First-principles data

compound	space group	system	functional	remark	result
TaSi2	P3212	Ag substituting for Si, 1 in 18	r2SCAN+SOC	-	density of states within about 0.4 eV of the Fermi level 0.257 states/eV per atom
MnNb2S6	-	neutral S vacancy defect (VS) (site 1 of 3) in a sheet, 27-atom cell	DFT (r2SCAN)	not the ground state	density of states within about 0.4 eV of the Fermi level 0.261 states/eV per atom; spin polarisation near the Fermi level -2.95 %; net spin moment of the cell 8.995 μB; largest spin moment on one atom 3.521 μB
CrB-type zirconium monosilicide	-	Ga-for-Si substitution (GaSi), 1 in 12	r2SCAN+SOC	-	density of states within about 0.4 eV of the Fermi level 0.300 states/eV per atom
tetragonal Pt2CuAl	P4/mmm, #123	Li-for-Al substitution (LiAl), 25% Li	rVV10	-	density of states within about 0.4 eV of the Fermi level 0.389 states/eV per atom
D022 TaPd3	-	Pb-for-Ta substitution (PbTa), 1 in 9	DFT (r2SCAN)	-	density of states within about 0.4 eV of the Fermi level 0.378 states/eV per atom
tetragonal YGaAl2	P4/mmm, #123	neutral Y interstitial (Y_i), 32-atom cell	rev-vdW-DF2	-	density of states within about 0.4 eV of the Fermi level 0.430 states/eV per atom
hexagonal Nb7C3N4	P-6m2, #187	B-for-C substitution (BC) (site 2 of 2), 11.1% B	r2SCAN-L	-	density of states within about 0.4 eV of the Fermi level 0.514 states/eV per atom
monoclinic V5MoRu2C2N2	C2, #5	-	DFT (r2SCAN)	-	density of states within about 0.4 eV of the Fermi level 0.633 states/eV per atom; energy of mixing from Mo3RuCN and V3RuCN in the Imm2 structure -5.696 meV/atom
monoclinic ordered NbAs0.25P0.75	Cm, #8	Sb-for-As substitution (SbAs) (site 1 of 2), 1 in 4	DFT-PBEsol	doubtful: the average over energy may be far from the value at the Fermi level itself, and can even change the other way	density of states within about 0.4 eV of the Fermi level 0.286 states/eV per atom
orthorhombic Ca2Au3Al4Si2	Cmmm, #65	-	vdW-DF-cx	-	density of states within about 0.4 eV of the Fermi level 0.321 states/eV per atom
tetragonal Ga2Al	P4/mmm, #123	neutral Ga antisite on the Al site (GaAl), 54-atom cell	PBEsol+D3(BJ)	-	density of states within about 0.4 eV of the Fermi level 0.392 states/eV per atom
Ta5Nb3C8	R-3m	-	rSCAN	-	density of states within about 0.4 eV of the Fermi level 0.326 states/eV per atom
full-Heusler HfPd2Sn	-	-	r2SCAN+rVV10	-	density of states within about 0.4 eV of the Fermi level 0.371 states/eV per atom
monoclinic Ca3Zn8In3	C2/m, #12	-	hybrid DFT (HSE06)	-	density of states within about 0.4 eV of the Fermi level 0.318 states/eV per atom
Ge2Te3	-	Al-for-Ge substitution (AlGe) (4-fold site) in a sheet, 3.57% Al	DFT (r2SCAN)	-	density of states within about 0.4 eV of the Fermi level 0.423 states/eV per atom
WC-type zirconium monotelluride	-	Mn-for-Zr substitution (MnZr), 1 in 18	rMS-RPBEl	-	density of states within about 0.4 eV of the Fermi level 0.349 states/eV per atom; spin polarisation near the Fermi level 13.52 %; net spin moment of the cell 3.895 μB; largest spin moment on one atom 4.097 μB